Simulation summary

| formula | symmetry | method | ΔE_f [eV atom⁻¹] |
|---|---|---|---|
| Na2PdH2F8 | C2/m | r²SCAN | -2.08 |
| Mn3Se8Ti3 | No. 166 | r²SCAN | -1.12 |
| LaMgNi2P2 | P-3m1 | r²SCAN | -0.96 |
| double perovskite CrLa2MnO6 | - | r2SCAN+U | -3.08 |
| Cs2PuV3F12 | C2/m | r2SCAN+U | -3.35 |
| La2TiRh4Si3 | P-4m2 | r²SCAN | -1.06 |
| I6K3Sb | No. 14 | r2SCAN+rVV10 | -1.15 |
| AlF6InNa2 | No. 146 | r²SCAN | -3.09 |